zinc-blende CdTe in F-43m, cubic, interstitial titanium / DD-RSH-CAM (remark: a lower state may be missing; this method missed its lab check on levels) / PL FWHM (300 K, hole capture, initial charge +1) 0.25 eV
substitutional S (for Si) at the B20-CoSi/bcc-Ta (001)/(110) coincidence interface, areal solute density 1/1.15 nm⁻², commensurate 6:15 surface cells, θ = 1°, ε(Ta) = 2.7%, -3.2% / PBEsol (remark: the same calculation in r2SCAN missed its lab check; an idealized interface, with no sites tried inside the Ta; the interface was relaxed in a higher electronic state; the conductor would break within itself first) / Rice-Wang change in work of separation per solute atom, solute on the CoSi fracture surface (negative if embrittling) -0.69 eV
gas-phase oxygen transfer Cu(acac) + N2O → CuO(acac) + N2, acac: acetylacetonate / PW6B95-D3(BJ)//ωB97X-D3(BJ) (remark: the same calculation in ωB97M-V missed its lab check on transition metals' reaction enthalpies) / molar reaction enthalpy Δ_rH at T = 298 K -45.6 kJ/mol
atomic Br adsorbed on Sc/Si-terminated ScSi(010) (axes c < a < b) / detailed balance with unit sticking on rev-vdW-DF2 (remark: this method missed its lab check on binding energies) / log10 of the thermal desorption rate constant k_des in s⁻¹ at 200 °C -32.2 / log10 of the thermal desorption rate constant k_des in s⁻¹ at 300 °C -24.1 / log10 of the thermal desorption rate constant k_des in s⁻¹ at 400 °C -18.5
the aqueous cleavage of the Si-Ge bond of Si(GeH3)(OH)2-GeH3 (a cluster model of SiGe) by HF, 4 further explicit waters, etchant at 1 mol/L, associative path / PBE0-D3(BJ)/SMD//B3LYP-D4 (remark: this method missed its lab check; in ωB97M-V/SMD it lies below a neighboring minimum, so is no barrier from that side) / ΔG(TS3, H transfer) vs. separated reactants at 25 °C 33.0 kJ/mol
α-cristobalite SiO2(101) surface with 4.9 single silanol groups per nm², band of the antisymmetric Si-O stretch of O bonded to two Si (one mode per cell) at the reacting site before the step O-SiMe3* + [AlMe2(OiPr)]2 → O-Al2Me3(OiPr)2* + SiMe4 (earlier: SiMe3(NMe2) binds at O-H and loses NMe2 as HNMe2), 1.6 nm² supercell / PBEsol (remark: not checked against measurements; rough, from few k-points) / integrated IR absorption intensity per cell, summed over both in-plane polarisations 9.7 km/mol
reaction Ti(C6H6)2(g) + 2 SiH3N(CH3)2(g) → TiSi2(s) + C6H6(g) + 2 CH3NCH2(g) + 3 C2H2(g) + 4 H2(g) / r2SCAN+rVV10//rev-vdW-DF2 (remark: this method missed its lab check, putting depositions too far uphill) / reaction energy without zero-point or thermal corrections 8.92 eV / free energy change of the reaction at 200 °C, 1 bar of each gas 3.53 eV / free energy change of the reaction at 300 °C, 1 bar of each gas 2.56 eV / free energy change of the reaction at 400 °C, 1 bar of each gas 1.58 eV
vitreous GeSe, reaction Ge-Se + HF → Ge-F + H-Se of one molecule with one Ge-Se bond, cleavage of one 2.37 Å bond selected for a low-lying TS, attacked Ge coordinated to 2 Se and 2 Ge, departing Se to 2 Ge, bond angle 113° at that Se / PBE0-D3(BJ) on r2SCAN+rVV10 geometries (remark: the same calculation in r2SCAN+rVV10 missed its lab check on reaction energies; a learned potential made the glass; the attacked bond doesn't fully break) / energy of the product minus that of the free molecule plus the empty glass 0.32 eV
S vacancy near the a-HfO2/monolayer-MoS2 interface, 1.5 Å into the monolayer MoS2 from interface 2, total charge 0, reaction: the S vacancy + H2 → 2 H on its cations / RPBE (remark: one path at one site in one model; not checked against measurements) / E_IS − E(site⁰) − E(H2, gas) 0.49 eV / apparent activation energy relative to the separated neutral site and gas-phase H2 1.05 eV / energy of the reaction-path end point relative to the neutral site and H2 at infinite separation 0.22 eV
TiB2 in P6/mmm, hexagonal, substitutional vanadium impurity at the titanium site, chemical-potential range limited by precipitation of the pure elements or by vacancies forming spontaneously, without other compounds as competing phases / RPBE on r2SCAN geometries (remark: not checked against measurements; may not be converged with the cell's size) / solution energy of V under Ti-rich conditions, relative to bulk V 0.97 eV / solution energy of V under B-rich conditions, relative to bulk V -2.13 eV
hydroxylated anatase TiO2(001), with 4.7 terminal OH per nm², N atom (bonded to 2 H and C, and to Ti of the surface) of intact adsorbed BuNH2, coverage 0.78 per nm² / r2SCAN on r2SCAN+rVV10 geometries (remark: the real surface's full reconstruction is left out; at best metastable, as a reacted form is lower) / ground-state Bader charge of N -1.18 e / q_Bader(N) with the core hole (hole charge included) -1.26 e / increase in the adsorbate's Bader electron population with the core hole (an overestimate of the charge transfer) 0.19
diamond cubic Si, complex formed by gold on a lattice site and interstitial vanadium, net magnetization 1 μB (q = +1), 2 μB (q = 0) / HSE06 (remark: may be a broken-symmetry spin state; such barriers missed their lab check, and real ones can be far lower) / Marcus barrier for hole capture in charge state 0 0.14 eV
gaseous TeMe(OSiMe3), name: methyl(trimethylsiloxo)tellurium / binary-encounter-Bethe (BEB) theory on Hartree-Fock orbitals with an ωB97M-V threshold (remark: not checked against measurements) / electron-impact total ionization cross section (TICS) at 50 eV 19.9 Å² / electron-impact total ionization cross section (TICS) at 70 eV 20.8 Å² / electron-impact total ionization cross section (TICS) at 100 eV 20.0 Å² / electron-impact total ionization cross section (TICS) at 200 eV 15.5 Å² / electron-impact total ionization cross section (TICS) at 500 eV 8.96 Å² / electron-impact total ionization cross section (TICS) at 1000 eV 5.39 Å²
the reaction Al(C2H5)3Cl* + NiCl* → Al(C2H5)2Cl* + Ni(C2H5)Cl* on Al-terminated Ni2Al3(10-11) / rev-vdW-DF2 (remark: this method missed its lab check) / E_TS − E_IS, with the reactants adsorbed separately as the initial state 1.10 eV
NiAl in Pm-3m, cubic, O at a vacancy of Ni near Ni on Al's site / LAK + defect scattering theory (remark: not checked against measurements) / Δρ_0/c in the dilute limit 16.3 μΩ cm per at.%
wurtzite ZnO in P63mc, hexagonal, substitutional lead impurity at the zinc site, lowest-energy structure taken separately for each charge / r²SCAN (remark: not checked against measurements) / minimum principal component of the elastic dipole tensor, charge state +1, Fermi level at the valence band maximum (positive for expansion) 12.9 eV / middle eigenvalue of the elastic dipole tensor, charge state +1, E_F at the valence band maximum (positive for lattice expansion) 13.9 eV / elastic dipole tensor, max. principal value (q = +1, E_F at VBM, > 0 for expansion) 13.9 eV
shorted BaTiO3-based FeCAP (P4mm phase, (001) orientation) with Pt(001) electrodes, 17 cation layers with TiO2 termination, fcc Pt coherently strained to the film in-plane, ideal abrupt interfaces, single domain, full Nb substitution of the outermost cation plane at the top interface, polarization pointing to the top interface, plane 1 at the bottom interface / r2SCAN+rVV10 (remark: not checked against measurements) / cation ⟨q_Bader⟩ in cation layer 1 2.18 e / cation ⟨q_Bader⟩ in cation layer 2 1.57 e / cation ⟨q_Bader⟩ in cation layer 3 2.28 e / cation ⟨q_Bader⟩ in cation layer 4 1.56 e / cation ⟨q_Bader⟩ in cation layer 5 2.28 e / cation ⟨q_Bader⟩ in cation layer 6 1.56 e
vapor-phase conversion of Ti(CH3)Cl3 to Ti(N(CH3)2)Cl3 by ligand exchange with SiH3N(CH3)2 (byproduct SiH3CH3) / ωB97M-V//ωB97X-D3(BJ) / Eckart tunnelling factor κ at 100 °C for the highest TS 1.1 / Eckart tunnelling factor κ at 200 °C for the highest TS 1 / Eckart tunnelling factor κ at 300 °C for the highest TS 1 / Eckart tunnelling factor κ at 400 °C for the highest TS 1
a-InZnO (In:Zn = 1:3), O atom (bonded to 2 In and 1 Zn; to 2 In and 2 Zn without the defect; 2.89 Å from the defect) at an O vacancy holding one H (charge -1; as H on metal; the missing O was bonded to 3 In and 1 Zn; nearest metals Zn at 1.8 Å, In at 1.9 Å, Zn at 2.0 Å, In at 2.8 Å and In at 3.7 Å) / HSE06 on r2SCAN geometries (remark: such values missed their lab check; a learned potential made the glass; it may ionize in a larger cell; metals trap two of the electrons, and in HSE06 such forms are almost never as stable as charge +1; includes a lasting rearrangement of the glass) / ¹⁷O NMR quadrupolar coupling parameter C_Q 4.54 MHz
O-site N near the a-HfO2/a-InGaZn4O7 interface, 1.9 Å from interface 2 in a-InGaZn4O7, coordinated by 1 Ga, 1 In and 2 Zn / HSE06 (remark: one site in one model; a metastable level; includes a wider rearrangement of the stack; not converged with the cell's size; this method missed its lab check) / Fermi level above the amorphous HfO2 VBM at which charge states +1 and 0 have equal formation energy 1.05 eV / CTL (+1/0) depth below the a-HfO2 CBM 4.51 eV / Fermi level above the amorphous InGaZn4O7 VBM at which charge states 0 and -1 have equal formation energy 1.43 eV / CTL (0/-1) depth below the a-InGaZn4O7 CBM 1.04 eV / Fermi level above the amorphous HfO2 VBM at which charge states 0 and -1 have equal formation energy 1.45 eV / CTL (0/-1) depth below the a-HfO2 CBM 4.10 eV
HfZrO4 in Pc, Y on Zr's site next to a vacancy of O, on the O site with 1 Hf + 2 Zr neighbours at a mean 2.11 Å, net spin 1 μB at charge 0 and 0 μB at charge -1, in a metastable form at charge -1 / r²SCAN (remark: the pair isn't bound at some charges; this method missed its lab check) / (0/−) defect level above the top of the valence band 3.67 eV / (0/−) defect level below the bottom of the conduction band 0.80 eV
reaction NiCp(NO)(g) + 3/2 chd(g) → Ni(s) + 3/2 C6H6(g) + CpH(g) + 1/2 N2(g) + H2O(g), chd: 1,3-cyclohexadiene / RPBE//rev-vdW-DF2 (remark: this method missed its lab check, putting depositions too far uphill) / reaction energy without zero-point or thermal corrections -2.68 eV / free energy change of the reaction at 200 °C, 1 bar of each gas -3.76 eV / free energy change of the reaction at 300 °C, 1 bar of each gas -3.96 eV / free energy change of the reaction at 400 °C, 1 bar of each gas -4.17 eV
β-Si3N4 in P63/m, hexagonal, complex formed by a substitutional phosphorus impurity at the silicon site and a substitutional titanium impurity at the silicon site, charge -2, spin 1/2, about C1 symmetry, nucleus: Si with 4 N at 1.67 to 1.75 Å, 3.1 Å from the atom with the most spin / DD-PBE0 on HSE06 geometries (remark: the isotropic part lacks core polarization) / ²⁹Si a_iso -17.7 MHz / anisotropic HF interaction constant b for ²⁹Si (defined by A∥ = a + 2b) -1.17 MHz
amorphous SiOₓ with x = 1.5 (modelled as Si44O66), one Ar atom, at one cell's bottleneck, in a ring of 10 Si and 9 O atoms, centred 2.53 Å from the nearest atom of the undisturbed glass, closest contact Ar to O 2.73 Å / rev-vdW-DF2 on r2SCAN+rVV10 geometries (remark: not checked against measurements; the glass is a bond-switching model) / permeation activation energy E_P (maximum along the most favorable pathway through the glass, measured from the free gas) 0.38 eV / E_TS − E_min for diffusion (TS: highest point of the easiest path through the glass, min: lowest-energy site) 0.58 eV
Cu in Fm-3m, cleavage through a sheet of Al on Cu sites in the (111) plane, 6.03 Al per nm² or 1 per 3 primitive cells of the plane, neutral cell, cut between atomic planes 2.06 Å apart / RPBE on rescaled r2SCAN geometries (remark: not checked against measurements) / change in the work of rigid separation from the pure host value, per aluminum atom -0.10 eV / rigid-block cohesive strength estimated at the separation of maximum traction in r2SCAN 17.0 GPa / relative shift of the maximum traction from the pure-crystal value, estimated at the opening of maximum traction in r2SCAN -1.9 %
h-BN in P63/mmc, hexagonal, boron vacancy defect, at the measured lattice, charge 0, spin 1/2, about C2v symmetry, nucleus: N with 3 B at 1.44 to 1.45 Å, 2.38 Å from the atom with the most spin, mean of 4 alike / r2SCAN on HSE06 geometries (remark: may be spin-contaminated; the sign means little, as η is near 1) / ¹⁴N nuclear quadrupole coupling constant -0.32 MHz
SiO2/Si3N4 interface, Si atom (bonded to 3 O at 1.65 to 1.67 Å and 1 Si at 2.38 Å; 1.4 Å from the defect's centre; 1.6 Å into the amorphous SiO2 from the interface) at an O vacancy (charge 0; 0.4 Å into the amorphous SiO2 from the interface) in a stack / HSE06 ΔSCF (remark: atoms' shifts narrowly missed their lab check; one small model of the interface; the frozen core made Si's shifts 12% too large in test molecules; includes this model's interface dipole) / Si 2p BE shift (reference: mean peak position inside the amorphous Si3N4, defect absent) 1.10 eV
ZrO2 (polar orthorhombic Pca2₁) doped with Ca on 6.25% of the cation sublattice and charge-balanced by vacancies on 3.12% of O sites, epitaxially strained to the (001) plane of the polar phase at -2% biaxial strain, in its own lowest-energy orientation, single Zr30Ca2O62 SQS / r2SCAN+rVV10 (remark: not checked against measurements; the monoclinic phase is strongly distorted) / energy difference with respect to the film in the monoclinic phase -21.3 meV per formula unit
SiH3SiH2 on Ru(10-15) in the presence of preadsorbed acac (1.8 ligands/nm²), 1.69 nm² cell, acac: acetylacetonate / r2SCAN+rVV10//rev-vdW-DF2 (remark: the same calculation in rev-vdW-DF2 missed its lab check on clean surfaces; an adsorbate has partly split; an adsorbed state may be short-lived) / formation energy with SiH4(g) and H2(g) as reference states -4.92 eV
a 4-atom Co cluster on TiN(111), with a full layer of NH in the places of the next N, lowest form found, unreacted with the surface / RPBE (remark: the same calculation in r2SCAN+rVV10 missed its lab check; rests on an intact structure that is metastable against reacting with the surface; an idealized termination) / E_form per atom (vs. bulk metal) 1.52 eV / energy released per atom on forming the adsorbed cluster from free gas-phase atoms (positive if exothermic) 2.83 eV
aqueous species Ba(H3SiO4)(H2O)8⁺, capped square antiprismatic, singlet, ligand bound by 1 OH, protonated at O ×2 and coordinated O; ligand, in any protonation state: silicate / B3LYP-D4/C-PCM with no outer waters / r(O–H) for the most positive H 0.970 angstrom / zero-point vibrational energy (ZPVE) 614.7 kJ/mol / CN_Ba 9
gaseous GaMeI, name: iodo(methyl)gallium / binary-encounter-Bethe (BEB) theory on Hartree-Fock orbitals with an ωB97M-V threshold (remark: this method missed its lab check) / σ_max (total electron-impact ionization) 11.6 Å²